## the reaction HN(CH3)2* → N(CH3)2* + H* on Si-terminated C49-TiSi2(021) (axes a < c < b)
optB88-vdW//rev-vdW-DF2 results
remark: the same calculation in rev-vdW-DF2 missed its lab check
transition-state energy relative to the adsorbed reactant: 0.98 eV
E$_{TS}$ relative to the gas-phase reactant: -0.17 eV

## SiF$_3$(a) → SiF$_2$(a) + F(a) on NiSi(111)-Ni/Si
rev-vdW-DF2 results
remark: this method missed its lab check
transition-state energy relative to the adsorbed reactant: 0.63 eV